GGA-PBE run on rhombohedral Cd₈Se₄Te₃S (R3m) finished: density = 5.353 g/cm³, mean NN distance = 2.688 angstrom, unit-cell edge length a = 8.945 angstrom, lattice parameter c = 21.89 angstrom, average nearest-neighbor distance around Te (CN = 4) = 2.822 angstrom, average nearest-neighbor distance around S (CN = 4) = 2.621 angstrom
GGA-PBEsol run on H2Zn4AsPO10 (P1) finished: density = 4.377 g/cm³, mean NN distance = 1.560 angstrom, unit-cell edge length a = 5.535 angstrom, lattice parameter b = 5.739 angstrom, lattice parameter c = 6.663 angstrom, average nearest-neighbor distance around P (CN = 4) = 1.555 angstrom
GGA-PBE run on monoclinic yttrium tantalate (P2₁) finished: density = 7.601 g/cm³, mean NN distance = 2.042 angstrom, unit-cell edge length a = 5.199 angstrom, lattice parameter b = 5.219 angstrom, lattice parameter c = 5.427 angstrom, interaxial angle β in the conventional cell = 97.88 degrees [measured: YTaO4 (phase not stated): density 7.5 g/cm³ (Nb-activated phosphor)]
GGA-PBEsol run on Hg4S2TeSe (Pm) finished: density = 7.817 g/cm³, mean NN distance = 2.590 angstrom, unit-cell edge length a = 7.059 angstrom, lattice parameter b = 4.313 angstrom, lattice parameter c = 7.488 angstrom, interaxial angle β in the conventional cell = 90.13 degrees
r²SCAN run on Bi4Se4I3Br (Pm) finished: density = 6.508 g/cm³, mean NN distance = 2.875 angstrom, unit-cell edge length a = 8.866 angstrom, lattice parameter b = 4.230 angstrom, lattice parameter c = 10.97 angstrom, interaxial angle β in the conventional cell = 91.02 degrees
GGA-PBEsol run on triclinic scandium indium gallium nitride (ScIn₃Ga₄N₈) (P1) finished: density = 6.144 g/cm³, mean NN distance = 1.994 angstrom, unit-cell edge length a = 6.351 angstrom, lattice parameter b = 6.386 angstrom, lattice parameter c = 6.671 angstrom, average nearest-neighbor distance around In (CN = 4) = 2.134 angstrom
DFT-LDA run on Hf3W3C2N4 (P321) finished: density = 15.09 g/cm³, mean NN distance = 2.185 angstrom, unit-cell edge length a = 5.078 angstrom, lattice parameter c = 5.752 angstrom, average nearest-neighbor distance around N (CN = 6) = 2.223 angstrom, average nearest-neighbor distance around C (CN = 6) = 2.223 angstrom
GGA-PBE run on rhombohedral YScInAlO₆ (R3) finished: density = 5.127 g/cm³, mean NN distance = 2.026 angstrom, unit-cell edge length a = 5.407 angstrom, lattice parameter c = 14.26 angstrom, average nearest-neighbor distance around Sc (CN = 6) = 2.156 angstrom, average nearest-neighbor distance around Y (CN = 6) = 2.280 angstrom